First-principles data

We ran HSE06 on Fe on B's site in BN [F-43m] (charge -1, spin 2, about D2d symmetry, nucleus: B with 4 N at 1.56 to 1.57 Å, 3.61 Å from the atom with the most spin, mean of 6 alike) and found that its nuclear quadrupole coupling constant of ¹¹B is -0.17 MHz and its net spin within the atom's Voronoi cell is 0.000 electrons.